{"formula": "rhombohedral NdAlH6", "sg": "#166", "xc": "LDA", "remark": "not the ground state", "net magnetization [μB per atom]": 0.38}
{"formula": "tetragonal CrHfF6", "sg": "#139", "case": "spins ferromagnetic", "xc": "PBEsol+U", "net magnetization [μB per atom]": 0.50}